Simulation summary

DFT-r2SCAN run on TaW2Si6 (C2/m, #12), (100) slab, 11.9 Å thin film finished: surface energy γ = 2.42 J m⁻²
DFT-PBEsol run on MgHgZnTe3 (P3m1, #156) finished: effective mass of electrons = 0.04 m_0
DFT-PBE run on In2Ga4AlSb7 (R3m, #160) finished: cell parameter a = 4.483 Å, unit-cell edge length c = 76.93 Å
DFT-PBE run on WMoN2 (Imm2, #44), (100) slab, 4.3 Å thin film (remark: doubtful: it includes the strain energy of another functional's geometry) finished: surface energy γ = 2.02 J m⁻²